Computed values

D019 Ni3In, no spin by DFT (r2SCAN) (remark: doubtful: it includes the strain energy of another functional's geometry) => energy with respect to the ferromagnetically initialized state 17.48 meV per Ni atom
SnZnSSe (P63mc) by hybrid DFT (HSE06) => theoretical density 4.315 g/cm3, mean nearest-neighbour (NN) spacing 2.510 Å, a 3.980 Å, c 16.56 Å, ⟨dNN⟩ (Sn site, 4-fold coordination) 2.917 Å
ordered CaAl0.5Ga0.5N (Ima2) by DFT (r2SCAN) => ΔEf -0.92 eV/atom
Zn4O3S (I-42m), -1.6% uniaxial strain along [110] by B3LYP => computed band-gap energy 2.61 eV
C2H4N2NiSe4 (P21/c) by HISS => computed direct band gap 3.210 eV, hole effective mass mh* harmonically averaged over directions 1.635 m0
Hf6MoCo5 (Immm) by DFT (r2SCAN) => ΔEf -0.37 eV/atom
ordered MnRu2Si0.5Ge0.5 (P4/mmm) by hybrid DFT (HSE06) => net magnetization 0.79 μB/atom
MgIrRhAl (F-43m) by DFT (LDA) => ΔEf -0.77 eV/atom